Mn2FeSnN (P4/mmm) by r²SCAN with spin–orbit coupling -> Mn orbital magnetic moment (spin quantization axis along c) 0.013 μB, Mn orbital moment for magnetization along the a axis 0.030 μB, Fe orbital moment for magnetization along the a axis 0.054 μB
CaGe(SO4)3 (R3c), at 300 K by r2SCAN -> lattice contribution to the thermal conductivity 2.0 W/mK, κ_lat without phonon-isotope scattering 2.0 W/mK, lattice thermal conductivity κ_L for 100 nm grains 1.6 W/mK, phonon thermal diffusivity D_ph 1.0 mm²/s, C_v-weighted anharmonic phonon linewidth as % of frequency 2.4